bare Ru(0001) versus amorphous SiO2 with 4.1 OH per nm², initial uptake of (1-ethyl-1,4-cyclohexadiene)(ethylbenzene)ruthenium after the inhibitor 3-hexyne (100 Pa; a full layer wherever it stays), precursor at 10 Pa; transition-state theory on optB88-vdW//r2SCAN+rVV10 (no better than guessing on published processes) (remark: r2SCAN+rVV10 missed its lab check on sticking probabilities; first steps on ideal surfaces, not a film's selectivity; one patch of a glass that a learned potential made; the limits are for a further step that takes 1 s or no time; the reference surface relaxed to a lower form; the slab has a lower form; this approach missed its lab check on selectivity; uptake on Ru(0001) is rough; uptake on SiO2 is rough); lower limit of the common logarithm of the Ru(0001)-to-SiO<sub>2</sub> uptake-rate ratio at 250 °C: -72.6; lower limit of the common logarithm of the Ru(0001)-to-SiO<sub>2</sub> uptake-rate ratio at 350 °C: -61.5; upper limit of log10 of the uptake rate on Ru(0001) over that on SiO<sub>2</sub> at 250 °C: -68.0; upper limit of log10 of the uptake rate on Ru(0001) over that on SiO<sub>2</sub> at 350 °C: -55.7